Calculated properties

| Formula | System | Functional | Aluminum-27 nuclear quadrupole coupling eQV_zz/h [MHz] | Spin-up minus spin-down electron count in the atom's Voronoi cell [electrons] |
|---|---|---|---|---|
| aluminum nitride (AlN) | Ir incorporated on the Al sublattice, charge 0, spin 1, about C3v symmetry, nucleus: Al with 4 N at 1.88 to 1.91 Å, 3.21 Å from the atom with the most spin, mean of 3 alike | DD-PBE0 on HSE06 geometries | 2.73 | 0.004 |